According to r²SCAN, ScCu2GaO4 in P-3m1, #164 has an incompressibility of 159 GPa.